Computed values

According to Boltzmann equation in r²SCAN+U, Cr2O(PO4) (Pnma) (temperature: 300, grain: 50) (remark: without scattering by spins) has a κ_l,avg (300 K, phonon BTE, r2SCAN+U) of 8.41 W m-1 K-1, a lattice thermal conductivity along the least conductive direction at 300 K (BTE, r2SCAN+U) of 6.81 W m-1 K-1, a lattice thermal conductivity anisotropy κ_max/κ_min at 300 K (r2SCAN+U, BTE) of 1.38 and a mean phonon thermal conductivity κ_ph at 300 K and 50 nm grain size calculated using r2SCAN with a Hubbard U correction of 4.6 W m-1 K-1. According to Boltzmann equation in r²SCAN+U+rVV10, V3Si2O8 (Cmce) (remark: without scattering by spins) has a κ_l,avg (300 K, phonon BTE, r2SCAN+U) of 13.33 W m-1 K-1 and an average κ_lat (r2SCAN+U+vdW, 300 K, grain size 20 nm) of 4.29 W m-1 K-1. At the Boltzmann equation in r²SCAN+U+rVV10 level, Ca2MgCl6 (C2/m) (temperature: 300) shows a κ_l,avg (300 K, phonon BTE, r2SCAN+U) of 2.34 W m-1 K-1, a lattice thermal conductivity along the least conductive direction at 300 K (BTE, r2SCAN+U) of 0.65 W m-1 K-1, a r2SCAN+U+vdW anisotropy of κ_lat at 300 K (max/min over directions) of 5.2, an average phonon linewidth-to-frequency ratio at 300 K from r2SCAN+U+vdW of 3.9 % and a proportion of κ_lat due to intermode phonon tunnelling at 300 K (Boltzmann transport, r²SCAN+U) of 9.00 %. At the Boltzmann equation in r²SCAN+U level, huebnerite MnWO4 (temperature: 300) (remark: without scattering by spins) shows a κ_l,avg (300 K, phonon BTE, r2SCAN+U) of 5.43 W m-1 K-1, a r2SCAN+U phonon thermal conductivity at 300 K in the direction of poorest heat conduction of 3.60 W m-1 K-1 and a ratio of the largest to the smallest principal lattice thermal conductivity at 300 K in r2SCAN with a Hubbard U correction of 2.13. According to Boltzmann equation in r²SCAN+U, zircon ScVO4 (temperature: 300) has a κ_l,avg (300 K, phonon BTE, r2SCAN+U) of 3.76 W m-1 K-1, a r2SCAN+U phonon thermal conductivity at 300 K in the direction of poorest heat conduction of 3.55 W m-1 K-1, a ratio of the largest to the smallest principal lattice thermal conductivity at 300 K in r2SCAN with a Hubbard U correction of 1.09, an average frequency-normalised phonon broadening at 300 K at the r2SCAN+U level of 4.1 % and a proportion of κ_lat due to intermode phonon tunnelling at 300 K (Boltzmann transport, r²SCAN+U) of 20.21 %. At the Boltzmann equation in r²SCAN+U level, Gd3CuO6 (P-1) (temperature: 300) (remark: without scattering by spins) shows a κ_l,avg (300 K, phonon BTE, r2SCAN+U) of 3.57 W m-1 K-1, a r2SCAN+U phonon thermal conductivity at 300 K in the direction of poorest heat conduction of 3.02 W m-1 K-1 and a ratio of the largest to the smallest principal lattice thermal conductivity at 300 K in r2SCAN with a Hubbard U correction of 1.3. At the Boltzmann equation in r²SCAN+U level, BaNi2F6 (Pnma) (temperature: 300, grain: 20) (remark: without scattering by spins) shows a κ_l,avg (300 K, phonon BTE, r2SCAN+U) of 2.71 W m-1 K-1, a lattice thermal conductivity along the least conductive direction at 300 K (BTE, r2SCAN+U) of 2.23 W m-1 K-1, a lattice thermal conductivity anisotropy κ_max/κ_min at 300 K (r2SCAN+U, BTE) of 1.45 and a mean phonon thermal conductivity κ_ph at 300 K and 20 nm grain size calculated using r2SCAN with a Hubbard U correction of 1.5 W m-1 K-1. At the Boltzmann equation in r²SCAN+U level, alpha-NaVO2 (temperature: 300) (remark: without scattering by spins) shows a κ_l,avg (300 K, phonon BTE, r2SCAN+U) of 11.96 W m-1 K-1, a lattice thermal conductivity along the least conductive direction at 300 K (BTE, r2SCAN+U) of 7.63 W m-1 K-1 and a lattice thermal conductivity anisotropy κ_max/κ_min at 300 K (r2SCAN+U, BTE) of 1.86.